First-principles data

With r²SCAN, we obtain for Rh4Zn2InSn [No. 123] a field gradient Vzz (Rh) of 1.12 ×10²¹ V/m², a field gradient's asymmetry (Rh) of 0.90, a field gradient Vzz (In) of -0.36 ×10²¹ V/m², a field gradient's asymmetry (In) of 0.00, a quadrupole coupling size (In) of 6.70 MHz and a highest NQR line (In) of 1.12 MHz.